Calculated properties

At the GGA-PBEsol level, an isolated sheet of ordered Ge0.5Sn0.5FI (remark: doubtful) shows a valence band maximum below the vacuum level of 5.9 eV.
At the PET-OMat-S (machine-learned potential) level, orthorhombic ordered Ti0.375Hf0.25Zr0.375Si (Pmm2) shows a lowest optical phonon frequency at Γ (imaginary shown as negative) of -85.03 1/cm.